HSE predicts that SnK₂Br₆ in No. 87 (remark: doubtful) has a harmonic average of the effective mass of holes over crystal directions of 1.674 m_e.

SevenNet-l3i5 (machine-learned potential) gives Ir3Cd7 in Im-3m an average volume per atom of 21 Å³/atom.

WC predicts that Al₂NiRu₂ in No. 107 (uniaxial strain ∥ [001]: +2.4%) has a calculated band gap of 0.0 eV.

PBEsol+DMFT predicts that Mn2SnPb3 in Fmm2 has a largest long-lived d-shell local moment in the paramagnetic state of 3.163 μ_B and a highest instantaneous on-site magnetic moment of the d electrons of 3.393 μ_B.